CH<sub>3</sub>OH* → CH<sub>3</sub>O* + H* on Mo(110) precovered with 10.7 O/nm², 1.12 nm² cell by rev-vdW-DF2 (remark: the layer has a lower arrangement that the search missed) → r(O···H) of the scissile bond in the transition structure 1.30 Å, magnitude of the imaginary vibrational wavenumber at the saddle point, slab kept rigid 1435 cm⁻¹, net charge on the adsorbate at the saddle point (Bader partitioning) -0.31 e, change in forward activation energy on including zero-point energy -0.19 eV